At the DFT (r2SCAN) level, an O atom (bonded to 3 Ga and 1 Zn; 3.44 Å from the defect) at interstitial H (charge -1; as H on metal; nearest metals Zn at 1.6 Å, Zn at 1.7 Å, In at 3.2 Å, In at 3.2 Å and Ga at 3.3 Å) in amorphous form of InGaZnO4 (remark: such values missed their lab check; a learned potential made the glass; usually not the lowest form at this charge; the sign means little, as η is near 1) shows a ¹⁷O C_Q of -4.28 MHz and an EFG tensor asymmetry of 0.90.
According to scalar-relativistic MP2, the scandium–manganese neutral-atom pair in isolation (lowest state found, E(AB) − E(A) − E(B)) (remark: not checked against measurements) has an interatomic potential energy U(r) at r = 0.25 Å of 6149.6 eV, an interatomic potential energy U(r) at r = 0.3 Å of 3960.5 eV, an interatomic potential energy U(r) at r = 0.35 Å of 2648.6 eV, an interatomic potential energy U(r) at r = 0.4 Å of 1846.1 eV, an interatomic potential energy U(r) at r = 0.45 Å of 1338.5 eV and an interatomic potential energy U(r) at r = 0.5 Å of 998.6 eV.